{"formula": "amorphous SiO₂ with 4.1 OH/nm²", "case": "band of the rock of CH2 bonded to C and N (mixed with the rock of CH3 bonded to C; one mode per cell) at the reacting site after the step O-H* + (O)2Hf(NEtMe)2* → (O)3Hf(NEtMe)* + HNEtMe (earlier: Hf(NEtMe)4 binds at O-H and loses NEtMe as HNEtMe, then the grafted group loses NEtMe as HNEtMe to another O-H), 1.5 nm² cell", "xc": "PBEsol", "remark": "such values missed their lab check in r2SCAN+rVV10; one small patch, and a learned potential made the glass; the product may have lower forms", "ν̃_harm [cm^-1]": 758}